Mo (Im-3m, #229), Ru-C pair (Ru on Mo's site and interstitial C), supercell: 108 sites, separation: 1.92 Å, shared host neighbors: none, Mo neighbors of C: 5 by r²SCAN -> excess relaxation volume of the pair over the two separated defects combined -0.5 Å^3, maximum displacement d_max of the host atoms 0.36 Å, partial charge on ruthenium from Bader analysis -0.58 e, shortest ruthenium-molybdenum distance 2.58 Å, offset Δr(Ru) from the lattice site 0.41 Å, partial charge on carbon from Bader analysis -1.36 e